Task: estimate the r²SCAN result for the (100) face of RhTi₇ in No. 71 (film 7.7 angstroms in thickness).
Answer: average nearest-neighbor distance ⟨d_NN⟩ 2.635 Å, film thickness (nucleus to nucleus) 6.038 Å and closest atom–atom distance 2.450 Å

Q: What does PET-OMat-S (machine-learned potential) give for the (110) face of CoGaNbRh in No. 216 (film 10.7 angstroms in thickness)?
A: The specific surface energy is 1.70 J/m^2.

Q: What does GGA-PBEsol give for the (100) surface of SrZn2InGa in Imm2 (8.7 Å film)?
A: The specific surface energy is 0.92 J/m^2.

Q: What does r²SCAN+rVV10 give for the (101) surface of CoSn2 in I4/mcm (8.2 Å film)?
A: The density of states within about 0.2 eV of the Fermi energy is 0.637 states/eV per atom.

Task: estimate the GGA-PBEsol result for the (110) face of CoFe₃MnNi in No. 99 (film 5.2 angstroms in thickness) (remark: doubtful).
Answer: theoretical energy gap 0.00 eV

Task: estimate the SCAN+rVV10 result for the (111) face of RhSr₂ in No. 225 (film 8.3 angstroms in thickness).
Answer: density of states within about 0.2 eV of the Fermi energy 1.073 states/eV per atom

Q: What does GGA-PBEsol give for AsFe₅ in No. 65 (remark: without LO-TO splitting)?
A: The highest Γ-point phonon frequency is 317 cm⁻¹.

Q: What does r²SCAN give for the (001) face of InSnZr in No. 63 (film 6.2 angstroms in thickness)?
A: The work function is 4.00 eV.